O diffusion along the Σ3(111)[1-10] symmetric tilt GB in bcc W by GGA-PBEsol (remark: the same calculation in r2SCAN missed its lab check) -> solute segregation energy from the preferred site in bulk tungsten (negative for binding) -3.56 eV